Q: What does DFT (r2SCAN) give for cubic Rh4Sn7Pb (P-43m)?
A: The atomic volume is 21.7 Å³ per atom.

Task: estimate the PET-OMAD-S (machine-learned potential) result for orthorhombic Cu2SnS3 (Imm2) (at 6 GPa).
Answer: lowest zone-center optical phonon frequency (negative if imaginary) 49.16 cm⁻¹

Task: estimate the DFT-PBEsol result for TiCoIrAl (Pmmm) (on the lattice of TiCoNiAl).
Answer: average nearest-neighbor distance 2.481 Å and ⟨d⟩ from the Ir site to its 14 NNs 2.677 Å

Task: estimate the DFT-PBEsol result for tetragonal BaMgIn3 (I-4m2).
Answer: atomic volume 28.5 Å³ per atom

Task: estimate the DFT (LDA) result for hexagonal AgZr4InC2 (P-6m2).
Answer: atomic volume 17.0 Å³ per atom

Task: estimate the DFT-PBEsol result for trigonal WVS3Te (P3m1).
Answer: calculated energy gap 0.00 eV

Q: What does DFT-PBEsol give for cubic Mg2GeO4 (Fd-3m) (+1.5% uniaxial strain along [001])?
A: The total energy per atom referenced to zero strain is 1.320 meV atom⁻¹ and the tension-positive uniaxial stress is 3.154 GPa.

Task: estimate the SCAN result for cubic Ni2ZnSb (Fm-3m).
Answer: atomic volume 13.4 Å³ per atom